{"compound": "WPt4", "space_group": "I4/m", "method": "MACE-MPA-0 (machine-learned potential)", "highest zone-center phonon frequency of the computed cell [1/cm]": 157.4}
{"compound": "CdHg4SSeTe3", "space_group": "Cm", "method": "DFT-r2SCAN", "highest zone-center phonon frequency of the computed cell [1/cm]": 227.8, "ΔE_mix vs. Cm Cd5SSeTe3 and Cm Hg5SSeTe3 [meV per atom]": -11.10}
{"compound": "YSc2In3S6", "space_group": "C2/m", "method": "DFT-PBEsol", "highest zone-center phonon frequency of the computed cell [1/cm]": 291.8}
{"compound": "W4AlC", "space_group": "I422", "method": "MACE-MPA-0 (machine-learned potential)", "highest zone-center phonon frequency of the computed cell [1/cm]": 486.8}
{"compound": "ZnSiP2", "space_group": "Cm", "method": "DFT-HSE06", "highest zone-center phonon frequency of the computed cell [1/cm]": 525.0}
{"compound": "MgZnGe2As4", "space_group": "Pc", "method": "DFT-PBEsol", "highest zone-center phonon frequency of the computed cell [1/cm]": 301.2, "ΔE_mix vs. Pna21 ZnGeAs2 and Pna21 MgGeAs2 [meV per atom]": 8.059, "hole effective mass m_h* harmonically averaged over directions [mₑ]": 0.105}
{"compound": "CaNbO3", "space_group": "I4/mcm", "method": "MACE-MPA-0 (machine-learned potential)", "highest zone-center phonon frequency of the computed cell [1/cm]": 660.0}
{"compound": "Mg3BeH4F4", "space_group": "C2", "method": "DFT-PBEsol", "highest zone-center phonon frequency of the computed cell [1/cm]": 1877}
{"compound": "HfTiS6", "space_group": "Pm", "method": "rVV10", "highest zone-center phonon frequency of the computed cell [1/cm]": 534.1, "ΔE_mix vs. P21/m HfS3 and P21/m TiS3 [meV per atom]": 10.11}
{"compound": "Ca2GaSbO6", "space_group": "I4/m", "method": "r2SCAN+D3(BJ)", "highest zone-center phonon frequency of the computed cell [1/cm]": 809.1}
{"compound": "InGa3As4", "space_group": "Amm2", "method": "PET-OMAD-S (machine-learned potential)", "highest zone-center phonon frequency of the computed cell [1/cm]": 262.1, "ΔE_mix vs. P42/mnm InAs and P42/mnm GaAs [meV per atom]": 15.70}
{"compound": "Cd2Al2SiGeN6", "space_group": "P1", "method": "DFT-HSE06", "highest zone-center phonon frequency of the computed cell [1/cm]": 895.5, "ΔE_mix vs. P21 CdAlSiN3 and P21 CdAlGeN3 [meV per atom]": 2.451}